According to GGA-PBEsol, Al2Ga5SbAs6 in R3m, #160 (pressure: 8 GPa) has a volume change of -9.299 %.

At the HSE06@PBE level, Sr2SI2 in Ibam, #72 shows a theoretical E_g (direct) of 4.098 eV.